Q: What does PET-OMat-S (machine-learned potential) give for Ba2SrWO6 in Fm-3m (on the lattice of Ba2CaWO6) (remark: without LO-TO splitting)?
A: The top zone-centre optical mode is 868 cm-1.

Task: estimate the PET-OMat-S (machine-learned potential) result for AsS2Y3 in P-3m1, #164 (remark: without LO-TO splitting).
Answer: top zone-centre optical mode 266 cm-1